crystal	space group	system	theory	remark	result
HfZrO4	#7	nitrogen in an interstitial position, net spin 0 μB at charge +5 and 1 μB at charge +4, in a metastable form at charge +5	HISS	one charge is never the lowest (negative U); an unsure charge correction; a lower structure may be missing	total mass-weighted distortion ΔQ (+5/+4) 3.35 amu^½ Å; maximum atomic displacement between charge states +5 and +4 0.33 Å
amorphous In-Ga-Zn oxide (In:Ga:Zn = 2:1:3)	-	Zn atom (bonded to 4 O; 2.55 Å from the defect) at interstitial H (charge -1; as a hydroxyl; nearest metals Zn at 2.5 Å, In at 2.5 Å, Zn at 2.5 Å, Zn at 2.6 Å and In at 2.7 Å)	LAK on r2SCAN geometries	such values missed their lab check; a learned potential made the glass; it may ionize in a larger cell; metals trap two of the electrons, and in HSE06 such forms are almost never as stable as charge +1	⁶⁷Zn NMR quadrupolar coupling parameter C_Q 16.3 MHz
Si2N2O in non-crystalline form	-	reaction Si-N + H2S → Si-SH + H-N of one molecule with one Si-N bond, at one 1.72 Å bond picked for a low transition state, with the attacked Si bonded to 1 O and 3 N, and the leaving N to 3 Si at angles of 87° and 122° to the bond	r2SCAN+rVV10	a learned potential made the glass; the attacked bond doesn't fully break	change in zero-point energy on reaction (from the free molecule and the empty glass) 0.17 eV
monolayer 1T-ZrS2	-	-	HSE06+D3(BJ)//r2SCAN+rVV10	a thin slab's edges, which may be those of its other face	valence band maximum relative to the vacuum level -7.11 eV; conduction band minimum relative to the vacuum level -5.08 eV
sapphire (Al2O3)	-	substitutional chlorine on the oxygen site, net spin 1 μB at charge 0 and 0 μB at charge -1	r2SCAN	one charge is never the lowest (negative U); from an extrapolated curve; such values missed their lab check	E_rel (q = -1, from the q = 0 geometry) 1.43 eV; Huang-Rhys parameter for charge state -1, from the relaxed geometry of charge state 0 20
Hf(NH3)I(ads) → Hf(NH3)(ads) + I(ads) on HfN(100) with mixed Hf/N termination	-	-	RPBE//rev-vdW-DF2	this method puts whole depositions too far uphill	surface reaction energy ΔE, each adsorbate in its own cell 0.45 eV
Ru	P63/mmc	Ti-F pair (Ti on Ru's site and F off-centre on a vacant Ru site), 96-site supercell	r2SCAN	this method missed its lab check on indium's pairs in Cu and Ag; may include binding to the vacancy beside F; the interaction reaches far, so further shells and periodic images may matter	maximum binding energy among the configurations examined (attraction positive) 0.975 eV
adsorbate-free monoclinic ZrO2(-111)	-	band of the symmetric C-H stretch of CH3 bonded to Si (3 modes per cell) at the reacting site after the step SiMe3(NMe2) → SiMe3* + NMe2*, 1.3 nm² cell	PBEsol	the product may have lower forms	average length of the stretching bonds 1.104 Å
Hf0.5Zr0.5O2 (polar orthorhombic, No. 29) doped with Sc on 6.25% of cation sites and H on 3.12% of anion sites	-	stress-free, one quasi-random Hf15Zr15Sc2O62H2 cell, single domain, axis 1 the long one and 3 along the polarization as counted from fluorite	HSE06	not checked against measurements	stiffness matrix element C11 361 GPa; stiffness matrix element C22 400 GPa; stiffness matrix element C33 400 GPa; stiffness matrix element C23 129 GPa; stiffness matrix element C13 103 GPa; stiffness matrix element C12 136 GPa
rock-salt MgO	-	pair made of an oxygen monovacancy and substitutional sodium on the magnesium site, charge 0, spin 1/2, about C4v symmetry, nucleus: O with 6 Mg at 2.09 to 2.11 Å, 6.33 Å from the atom with the most spin, mean of 4 alike	HSE06	-	principal component of A(¹⁷O) with the smallest absolute value -1.07 MHz; intermediate-magnitude principal value of the ¹⁷O hyperfine tensor -1.10 MHz; largest-magnitude principal value of the ¹⁷O hyperfine tensor -1.46 MHz; core correction A_1c to the ¹⁷O Fermi-contact hyperfine coupling 0.04 MHz
bare anatase TiO2(101)	-	surface Ti atom (bonded to 5 O, and to F of the adsorbate; 0.9 Å below the adsorbate-free surface's top heavy atom; one of 2 alike) beside reacted hexafluorobutadiene (rearranged), coverage 0.86 per nm²	PBEsol ΔSCF on r2SCAN+rVV10 geometries	its lab check passed, but had no case like this; other products may be lower; less sure for a transition metal in a compound	titanium 2p3/2 core-electron binding energy shift (ΔCEBE) from the same level in the substrate -0.11 eV
amorphous InGaZnO_x (In/Ga/Zn molar ratio 1/3/6)	-	In atom (with a share of the trapped electrons; neighbours O at 2.06, 2.11 and 2.18 Å; nearest metal Ga at 2.63 Å; 1.62 Å from the defect) at an O vacancy (charge 0; the missing O was bonded to 1 In, 1 Ga and 2 Zn; nearest metals In at 1.6 Å, Ga at 1.9 Å, Zn at 2.1 Å, Zn at 2.1 Å and Zn at 3.5 Å)	LAK on r2SCAN geometries	such values missed their lab check, which had only other elements; a learned potential made the glass	¹¹⁵In nuclear quadrupole coupling constant (C_Q) -288 MHz; electric-field-gradient (EFG) asymmetry η 0.78